First-principles data

When Ca on Hf's site next to interstitial H in monoclinic HfO2 (P21/c) (charge 0, spin 1/2, about C1 symmetry, nucleus: Ca with 1 H at 2.18 Å and 7 O at 2.21 to 2.48 Å, part of the defect, 2.48 Å from the atom with the most spin) is calculated with PBEsol on HSE06 geometries (remark: this charge is never the stable one; the isotropic part lacks core polarization), the ⁴³Ca Fermi contact coupling is 0.71 MHz and the anisotropic ⁴³Ca hyperfine constant b (A∥ = a + 2b) is -1.07 MHz.
We ran PBEsol on HSE06 geometries on a hydrogen interstitial defect complexed with a calcium dopant on an aluminum site in sapphire (Al₂O₃) (charge +2, spin 1, about C1 symmetry, nucleus: Ca with 6 O at 2.08 to 2.42 Å, part of the defect, 4.11 Å from the atom with the most spin) (remark: the isotropic part lacks core polarization) and found that its ⁴³Ca Fermi contact coupling is -10.7 MHz and its anisotropic ⁴³Ca hyperfine constant b (A∥ = a + 2b) is -1.62 MHz.
We ran r2SCAN on HSE06 geometries on a calcium dopant on a tin site in rutile SnO₂ (No. 136) (charge 0, spin 1, about C2v symmetry, nucleus: Ca with 6 O at 2.17 to 2.38 Å, part of the defect, 2.38 Å from the atom with the most spin) (remark: the isotropic part lacks core polarization) and found that its ⁴³Ca Fermi contact coupling is 2.59 MHz and its anisotropic ⁴³Ca hyperfine constant b (A∥ = a + 2b) is 0.05 MHz.
When a germanium dopant on an yttrium site complexed with a calcium dopant on an yttrium site in bixbyite Y₂O₃ (charge +2, spin 1, on the Y site with 6 O at a mean 2.28 Å and the Y site with 6 O at a mean 2.28 Å, about C1 symmetry, nucleus: Ca with 6 O at 2.30 to 2.68 Å, part of the defect, 2.38 Å from the atom with the most spin) is calculated with r2SCAN on HSE06 geometries (remark: the isotropic part lacks core polarization), the ⁴³Ca Fermi contact coupling is 1.50 MHz and the anisotropic ⁴³Ca hyperfine constant b (A∥ = a + 2b) is -0.02 MHz.